1. atomic Zr adlayer on the Si-terminated ZrSi₂(021) surface (c < a < b), 0.92 nm² cell: rev-vdW-DF2 (remark: at best metastable in rev-vdW-DF2; lies above a mixture of thinner and denser layers in rev-vdW-DF2) φ (coverage 2.2 nm⁻²) 3.65 eV, average QTAIM (Bader) charge per adsorbate at 2.2 nm⁻² 0.95 e
2. RhB (P63/mmc), r2SCAN structure: r2SCAN + Boltzmann transport with a constant mean free path (remark: this method missed its lab check; a component's sign depends on the scattering that is assumed; the bands' parts of the mean Hall coefficient nearly cancel, so unequal scattering could change even its sign) ordinary Hall coefficient for B ∥ a and ωcτ ≪ 1 at 295 K (RH < 0 for electrons) 1.44 ×10⁻¹⁰ m³/C, low-field ordinary RH (295 K, H ∥ c) 0.573 ×10⁻¹⁰ m³/C, low-field ordinary Hall constant at 295 K, averaged over field directions (positive if hole-like) 1.15 ×10⁻¹⁰ m³/C
3. bare NiAl(110) surface, N atom (bonded to 2 N, and to Ni of the surface) of intact adsorbed benzotriazole, coverage 1.08 per nm²: RPBE ΔSCF on r2SCAN+rVV10 geometries (remark: not checked against measurements) core-level N 1s binding-energy shift (relative to N bonded to 2 N in gaseous benzotriazole, after adding the adsorbate-free surface's work function) -1.19 eV
4. cleavage of adsorbed SiCl₃CH₃ into adsorbed SiCl₂CH₃ and one Cl adatom on the Si-terminated (021) face of TiSi₂ in the C49 structure (lattice constants ordered a < c < b): harmonic transition-state theory on rev-vdW-DF2 (remark: this method missed its lab check on barriers) base-10 logarithm of the forward reaction rate constant in s⁻¹ at 200 °C 4.6, base-10 logarithm of the forward reaction rate constant in s⁻¹ at 300 °C 5.9, base-10 logarithm of the forward reaction rate constant in s⁻¹ at 400 °C 6.8, log10 of the reverse reaction rate per site in s⁻¹ at unit coverages and 300 °C -3.0, log10 of the reaction probability per gas-surface collision at 300 °C -7.2
5. Si(OH)₃-CH₂OH dissolved in water, before any attack on the bond shown by the dash: B3LYP-D4/C-PCM silicon–carbon separation along the bond to the leaving group 1.866 Å
6. clean (110) surface of tungsten, reaction MoCl5 → MoCl4* + Cl* at a full inhibitor layer of diethyl disulfide (bound by Et2S2 → 2 C2H5S*; 2.7 per nm²), less one molecule per cell,, 1.48 nm² cell, gas at 10 Pa: transition-state theory on r2SCAN+rVV10 (remark: not checked against measurements; from a constrained structure, not a true saddle; the inhibitors move aside, over an unknown barrier; with estimated vibrations) Arrhenius activation energy of the surface reaction starting from the adsorbed state at 400 °C 0.59 eV, log10 of the prefactor of the reaction from the adsorbed state in s⁻¹ at 400 °C 13.2, log10 of the rate constant from the adsorbed state in s⁻¹ at 400 °C 8.8, log10 of the back-reaction rate constant in s⁻¹ at 400 °C 12.2, lg(rf / s⁻¹) per site, reverse reaction excluded, T = 400 °C 4.1
7. gallium arsenide GaAs (F4̄3m, No. 216), As primary knock-on atom (PKA), bonded to 4 Ga, 144-atom cell at 0 K, kicked along [-0.2 -1 -0.57], 29° from pointing at a bonded neighbour, on a line that passes 1.2 Å from the Ga atom 2.1 Å ahead, one trajectory after a recoil of 22.6 eV: HSE06 on r2SCAN geometries (remark: not checked against measurements) total formation energy of the relaxed residual defects 2.72 eV
8. MgCp2 adsorbed on β-Si3N4(0001) with 6.0 OH and 6.0 NH per nm², coverage 0.67 per nm², intact: RPBE-D3//r2SCAN+rVV10 (remark: not checked against measurements; the surface is metastable, as it has a lower form) energy of adsorption, negative when adsorption is favorable -0.50 eV
9. hexagonal GaN, molybdenum-on-gallium substitution (Mo_Ga), charge +1, 2 unpaired electrons, no free-carrier scattering, 1e20 defects/cm³, averaged over directions: HSE06 (partly with r2SCAN force constants) + T-matrix and Boltzmann transport (remark: the same calculation in r2SCAN missed its lab check on dopants that give free carriers; leaves out scattering by the defect's spin or reorientation; from a small supercell, whose images affect the defect strongly) phonon thermal conductivity at 300 K with the defect's mass mismatch but unchanged force constants 202 W m-1 K-1
10. a-SiO₂ (4.1 OH/nm²), reaction CoCp(CO)2 → Co(C5H5)(CO)* + CO (CoCp(CO)2 = dicarbonyl(cyclopentadienyl)cobalt), 1.45 nm² cell: optB88-vdW//r2SCAN+rVV10 (remark: r2SCAN+rVV10 missed its lab check on barriers; one patch of a glass that a learned potential made; the slab has a lower form) activation energy Ea referenced to the adsorbed state 2.30 eV, ETS relative to the separated reactants 1.17 eV
11. 4H-SiC(0001) with 1 ML of H atop the surface Si atoms, band of the bend of SiH bonded to three C (8 modes per cell) at the reacting site before the step Si-H* + SiMe3(NMe2) → Si-SiMe3* + HNMe2, 1.0 nm² cell: rev-vdW-DF2 (remark: not checked against measurements) infrared band strength per cell for out-of-plane polarisation 0.0 km/mol
12. amorphous In-Ga-Zn oxide (In:Ga:Zn = 1:3:2), O atom (bonded to 3 Ga; 2.91 Å from the defect) at an O vacancy (charge +2; the missing O was bonded to 3 Ga; nearest metals Ga at 2.3 Å, Ga at 2.6 Å, Ga at 2.8 Å, Ga at 2.8 Å and Zn at 2.9 Å): DFT-r2SCAN (remark: not checked against measurements; a learned potential made the glass; without the cell's charged background, about 0.2 eV higher per unit of positive charge; with the core hole its sign may differ) initial-state O 1s core-level binding energy shift relative to the O average in the defect-free film 0.30 eV, initial-state contribution to the O 1s binding energy shift, referenced to the same atom with no defect present -0.06 eV
13. dissociative (e,2e) reaction of gas-phase TaClBr₂ leading to neutral TaBr₂ and the Cl⁺ ion: CCSD(T)//ωB97X-D3(BJ) (remark: not checked against measurements; a ground state's spin is unsure) thermodynamic threshold energy at 0 K 17.57 eV
14. gaseous SnOF, name: fluorooxotin: ωB97M-V without VV10//ωB97X-D3(BJ) (remark: not checked against measurements) average static electronic dipole polarizability 6.37 Å^3
15. amorphous indium zinc oxide with an atomic In:Zn ratio of 2:1, O atom (bonded to 4 In at 2.15 to 2.19 Å), defect-free, quenched sample 2: DFT-r2SCAN (remark: such values missed their lab check; a learned potential made the glass) electric quadrupole coupling constant C_Q of the O-17 nucleus 2.02 MHz, ηQ 0.82
16. SiN* → N* + Si* on Al-terminated Al₃Ta(110): harmonic transition-state theory on r2SCAN+rVV10//rev-vdW-DF2 (remark: the same calculation in rev-vdW-DF2 missed its lab check on barriers; a lower minimum than the products' lies just after the saddle) log10 of the reverse reaction rate per site in s⁻¹ at unit coverages and 300 °C 12.4
17. gaseous CHFClBr⁺, doublet, cation of: bromochlorofluoromethane: ωB97X-D3(BJ) C–H distance 1.089 Å, C–F distance 1.300 Å, C–Cl distance 1.757 Å, C–Br distance 1.971 Å, angle Br-C-Cl 90 degrees, angle Br-C-F 113 degrees
18. a-InGaZnO₄ (low density, 4.75 g/cc), O atom (neighbours Ga at 1.80 Å (which has 3 O), Zn at 1.89 Å (4 O), Zn at 1.96 Å (4 O); 2.88 Å from the defect) at an O vacancy holding one H (charge 0; as H on metal; the missing O was bonded to 1 Ga and 3 Zn; nearest metals Ga at 1.6 Å, Zn at 1.8 Å, Zn at 2.2 Å, Zn at 3.7 Å and Zn at 3.8 Å): DFT-r2SCAN (remark: not checked against measurements; a learned potential made the glass; this form is never the stable one in HSE06) A_iso(¹⁷O) -63.3 MHz, principal ¹⁷O hyperfine coupling constant of smallest magnitude -46.7 MHz, ¹⁷O hyperfine coupling Ayy (intermediate-magnitude principal value) -47.5 MHz, principal ¹⁷O HFCC (largest in magnitude) -95.8 MHz
19. gaseous SiHFBr, name: bromofluorosilyl radical: binary-encounter-Bethe (BEB) theory on Hartree-Fock orbitals with an ωB97M-V threshold (remark: not checked against measurements) σ_max (total electron-impact ionization) 7.87 Å², electron energy at the ionization cross section maximum 70 eV
20. adsorbed cyclo-CH₂CH₂CH₂CH₂CHCH on hexagonal MoSi₂(101̄1) with Si termination: detailed balance with unit sticking on r2SCAN+rVV10//rev-vdW-DF2 (remark: the same calculation in rev-vdW-DF2 missed its lab check on binding energies) log10 of the desorption rate constant in s⁻¹ at 200 °C 1.4, log10 of the desorption rate constant in s⁻¹ at 300 °C 4.2, log10 of the desorption rate constant in s⁻¹ at 400 °C 6.2
21. polar orthorhombic (Pca21) Hf0.5Zr0.5O2 with Lu on 12.5% of the cation sites and compensating vacancies on 3.12% of the O sites, stress-free, one quasi-random Hf14Zr14Lu4O62 cell, single domain, axis 1 the long one and 3 along the polarization as counted from fluorite: r2SCAN+rVV10 (remark: not checked against measurements) e31 0.12 C/m2, e32 -1.11 C/m2, e15 0.22 C/m2, e24 0.76 C/m2
22. N vacancy close to the Si₃N₄/GaN interface for the two polar orientations of GaN, 3.7 Å into the amorphous Si3N4 from interface 1, the Ga face, (0001), of GaN against Si3N4, at a site bonded to 3 Si, Fermi level at the VBM of GaN, against N2 molecules: HISS (remark: one site in one model; the defect moves or rebonds away from this site; includes a wider rearrangement of the stack; not converged with the cell's size; not checked against measurements) E_form(q = 0) 1.05 eV
23. diffusion of the Ru vacancy along the Σ7 (321)[-111] symmetric tilt grain boundary in CsCl-type RuAl: RPBE (remark: not checked against measurements) migration energy barrier in the [1̄11] direction 1.99 eV, migration energy barrier in the [14̄5] direction 1.99 eV, migration barrier along the easiest direction, referenced to bulk 0.03 eV, migration barrier in the easiest direction minus the bulk's, plus the segregation energy -0.87 eV
24. dissociation of adsorbed CH₃CH₂C(O)CHCHCCHCH into adsorbed CH₃CH₂C(O)CCHCCHCH and H on Mo(110): harmonic transition-state theory on r2SCAN+rVV10//rev-vdW-DF2 (remark: the same calculation in rev-vdW-DF2 missed its lab check on barriers) base-10 logarithm of the forward reaction rate constant in s⁻¹ at 200 °C 10.5, base-10 logarithm of the forward reaction rate constant in s⁻¹ at 300 °C 11.0, base-10 logarithm of the forward reaction rate constant in s⁻¹ at 400 °C 11.4, log10 of the reverse reaction rate per site in s⁻¹ at unit coverages and 300 °C 4.3
25. cyclopentadienyl on the Ir(211) surface, 1.09 nm² cell: r2SCAN+rVV10//rev-vdW-DF2 (remark: not checked against measurements; a forced packing, past saturation) E_f per adsorbate at 4.6 nm⁻² (average, referenced to CH₄(g) and H₂(g)) 5.39 eV, E_f per adsorbate at 5.5 nm⁻² (average, referenced to CH₄(g) and H₂(g)) 6.13 eV
26. uncovered Ru(0001) surface, reaction aniline → NHPh* + H* (dissociative adsorption), 1.01 nm² cell: transition-state theory on rev-vdW-DF2//r2SCAN+rVV10 (remark: r2SCAN+rVV10 missed its lab check on barriers) log10 of the rate coefficient in s⁻¹ for crossing the barrier out of the adsorbed state at 100 °C 3.5, log10 of the rate coefficient in s⁻¹ for crossing the barrier out of the adsorbed state at 200 °C 5.5, log10 of the rate coefficient in s⁻¹ for crossing the barrier out of the adsorbed state at 300 °C 6.9, log10 of the rate coefficient in s⁻¹ for crossing the barrier out of the adsorbed state at 400 °C 7.8
27. model 3 of the SiO₂/Si(001) interface, Si atom (bonded to 4 Si at 2.35 to 2.48 Å; 2.2 Å from the defect's centre; 7.6 Å into the Si from the interface) at a Si vacancy (charge -1; spin moment 1 μB; 8.8 Å into the Si from the interface) in a stack: HSE06 ΔSCF (remark: atoms' shifts narrowly missed their lab check; one small model of the interface; the mean of any spin-split line; atoms move off their sites; the frozen core made Si's shifts 12% too large in test molecules) ΔEB(Si 2p) referenced to the mean EB inside the Si without the defect -0.48 eV
28. Si(111), with one H on each top Si atom, then modified (H replaced by Br: 7.8 per nm²), recoil ejection of Br from the surface, kick along the outward normal to the Br atom, which has 1 Br-Si bond to the surface and is outermost, 1.15 nm² cell at 0 K: r2SCAN molecular dynamics (remark: not checked against measurements) est. post-escape outward K.E. of Br (recoil energy 4.803 eV) 0.23 eV, est. post-escape outward K.E. of Br (recoil energy 5.105 eV) 0.58 eV
29. gas-phase reaction IrOBr₄⁻ → IrOBr₃ + Br⁻: ωB97M-V//ωB97X-D3(BJ) (remark: not checked against measurements) 0 K dissociation energy 2.13 eV
30. titanium germanide Ti₅Ge₃ (P6₃/mcm, No. 193), r2SCAN structure: LAK (ρ₀λ)_a, constant mean free path 29.5 ×10⁻¹⁶ Ω m², ρλ along the c axis at constant λ 17.1 ×10⁻¹⁶ Ω m², product of bulk resistivity and electron mean free path ρ0λ (constant λ, conductivity averaged over directions) 23.7 ×10⁻¹⁶ Ω m²
31. H-adatom–W-vacancy complex in a free-standing 2H-WS₂ monolayer: r2SCAN+rVV10 most stable charge state for EF at midgap 0.00 e
32. amorphous In-Ga-Zn-O (In:Ga:Zn = 1:2:1), O atom (bonded to 1 In and 2 Ga; 3.07 Å from the defect) at an O vacancy (charge 0; the missing O was bonded to 1 In and 2 Ga; nearest metals In at 1.6 Å, Ga at 1.7 Å, Ga at 2.1 Å, Ga at 3.5 Å and Ga at 3.7 Å): DFT-r2SCAN (remark: such values missed their lab check; a learned potential made the glass) electric quadrupole coupling constant C_Q of the O-17 nucleus 4.56 MHz, ηQ 0.20